Computed values

At the r²SCAN level, a free-standing (110) slab, 0.81 nm thick, of nickel monoaluminide (Pm-3m) (d = 4 ML, current parallel to [001], T = 300 K) (remark: not checked against measurements) shows a Sharvin conductance per unit width of 10.7 G₀/nm, an area-normalized ballistic conductance of 1.02 ×10¹⁵ S/m², a specific ballistic conductance (G/A) divided by its bulk value of 1.04 and a conductivity ratio σ/σ_bulk assuming equal, constant relaxation times of 0.822.

According to PBEsol on rescaled r2SCAN geometries, a free-standing (110) slab, 1.77 nm thick, of copper (Fm-3m) (d = 14 ML, current parallel to [1-10], T = 300 K) (remark: not checked against measurements) has a ballistic conductance per unit width at E − EF = -0.2 eV of 27.7 G₀/nm, a ballistic conductance per unit width at E − EF = -0.1 eV of 27.3 G₀/nm, a ballistic conductance per unit width at E − EF = +0.1 eV of 27.5 G₀/nm and a ballistic conductance per unit width at E − EF = +0.2 eV of 27.6 G₀/nm.

According to RPBE on rescaled r2SCAN geometries, a free-standing 0.47 nm thick (10-10) film of Os (P63/mmc) (4 atomic layers, both faces Os-terminated and cut 0.79 Å above the next layer, 300 K, current along [0001]) (remark: not checked against measurements) has a ballistic conductance per unit width at E − EF = -0.2 eV of 9.86 G₀/nm, a ballistic conductance per unit width at E − EF = -0.1 eV of 9.21 G₀/nm, a ballistic conductance per unit width at E − EF = +0.1 eV of 10.3 G₀/nm and a ballistic conductance per unit width at E − EF = +0.2 eV of 9.27 G₀/nm.

According to PBEsol + non-self-consistent spin-orbit coupling on rescaled r2SCAN geometries, a free-standing 0.66 nm thick (100) film of Ta (Im-3m) (4 atomic layers, 300 K, current along [011]) (remark: not checked against measurements) has a ballistic conductance per unit width at E − EF = -0.2 eV of 9.04 G₀/nm, a ballistic conductance per unit width at E − EF = -0.1 eV of 8.40 G₀/nm, a ballistic conductance per unit width at E − EF = +0.1 eV of 7.76 G₀/nm and a ballistic conductance per unit width at E − EF = +0.2 eV of 7.84 G₀/nm.

According to PBEsol on rescaled r2SCAN geometries, a free-standing (111) slab, 4.91 nm thick, of cobalt disilicide (Fm-3m) (48 atomic layers thick, terminated on each side by Si 0.77 Å above the next Co plane before relaxation, current in the [10-1] direction at 300 K) (remark: not checked against measurements) has a ballistic conductance per unit width at E − EF = -0.2 eV of 51.9 G₀/nm, a ballistic conductance per unit width at E − EF = -0.1 eV of 49.2 G₀/nm, a ballistic conductance per unit width at E − EF = +0.1 eV of 44.5 G₀/nm and a ballistic conductance per unit width at E − EF = +0.2 eV of 41.8 G₀/nm.

According to PBEsol + non-self-consistent spin-orbit coupling on rescaled r2SCAN geometries, a free-standing (0001) slab, 2.35 nm thick, of ruthenium metal (P63/mmc) (d = 11 ML, current parallel to [1-100], T = 300 K) (remark: not checked against measurements) has a Sharvin conductance per unit width of 44.8 G₀/nm, an area-normalized ballistic conductance of 1.49 ×10¹⁵ S/m², a specific ballistic conductance (G/A) divided by its bulk value of 1.06 and a conductivity ratio σ/σ_bulk assuming equal, constant relaxation times of 0.928.

At the PBEsol on rescaled r2SCAN geometries level, a free-standing (100) slab, 0.39 nm thick, of iridium (Fm-3m) (d = 2 ML, current parallel to [001], T = 300 K) (remark: not checked against measurements; the relaxation wasn't fully converged; functionals differ widely on its moments) shows a ballistic conductance per unit width at E − EF = -0.2 eV of 12.6 G₀/nm, a ballistic conductance per unit width at E − EF = -0.1 eV of 12.4 G₀/nm, a ballistic conductance per unit width at E − EF = +0.1 eV of 11.9 G₀/nm and a ballistic conductance per unit width at E − EF = +0.2 eV of 10.0 G₀/nm.

According to RPBE on rescaled r2SCAN geometries, a free-standing (100) slab, 0.77 nm thick, of nickel monosilicide (Pnma) (12 atomic planes, both sides ending in Si 0.87 Å above the adjacent Ni plane as cut, ordered O overlayer adsorbed on the upper side at 5.4 atoms nm⁻², current in the [010] direction at 300 K) (remark: not checked against measurements) has a Sharvin conductance per unit width of 6.34 G₀/nm, an area-normalized ballistic conductance of 0.630 ×10¹⁵ S/m², a specific ballistic conductance (G/A) divided by its bulk value of 1.12, a conductivity ratio σ/σ_bulk assuming equal, constant relaxation times of 0.757 and a ballistic conductance relative to the clean film along the same crystal direction of 1.01.

According to GGA-PBEsol, a free-standing 0.4 nm thick (110) film of CoAl (Pm-3m) (2 atomic layers, 300 K, current along [1-10]) (remark: not checked against measurements; functionals differ widely on its moments) has a ballistic conductance per unit width at E − EF = -0.2 eV of 8.30 G₀/nm, a ballistic conductance per unit width at E − EF = -0.1 eV of 7.58 G₀/nm, a ballistic conductance per unit width at E − EF = +0.1 eV of 6.77 G₀/nm and a ballistic conductance per unit width at E − EF = +0.2 eV of 5.98 G₀/nm.

At the r²SCAN level, a free-standing (111) slab, 3 nm thick, of molybdenum (Im-3m) (d = 33 ML, current parallel to [1-21], T = 300 K) (remark: not checked against measurements) shows a Sharvin conductance per unit width of 19.0 G₀/nm, an area-normalized ballistic conductance of 0.491 ×10¹⁵ S/m², a specific ballistic conductance (G/A) divided by its bulk value of 0.412 and a conductivity ratio σ/σ_bulk assuming equal, constant relaxation times of 0.198.

According to RPBE on rescaled r2SCAN geometries, a free-standing (112) slab, 1.74 nm thick, of tantalum phosphide (I41md) (16-atomic-layer slab, asymmetrically terminated, topmost layer Ta, 300 K, J ∥ [1-10]) (remark: not checked against measurements; functionals differ widely on its moments) has a Sharvin conductance per unit width of 3.33 G₀/nm, an area-normalized ballistic conductance of 0.147 ×10¹⁵ S/m², a specific ballistic conductance (G/A) divided by its bulk value of 2.76, a conductivity ratio σ/σ_bulk assuming equal, constant relaxation times of 0.994 and a majority-spin fraction of the ballistic conductance of 39 %.

At the PBEsol + non-self-consistent spin-orbit coupling on rescaled r2SCAN geometries level, a free-standing 0.39 nm thick (001) film of MoSi2 (I4/mmm) (3 atomic layers, both faces Si-terminated and cut 1.29 Å above the next Mo layer, 300 K, current along [110]) (remark: not checked against measurements; the relaxation wasn't fully converged; functionals differ widely on its moments; run without spin, though it may be magnetic) shows a Sharvin conductance per unit width of 7.35 G₀/nm, an area-normalized ballistic conductance of 1.46 ×10¹⁵ S/m², a specific ballistic conductance (G/A) divided by its bulk value of 12.1 and a conductivity ratio σ/σ_bulk assuming equal, constant relaxation times of 10.1.